Q: What does GGA-PBEsol give for InSc2Al4N7 in R3m, rhombohedral?
A: The theoretical energy gap is 1.53 eV.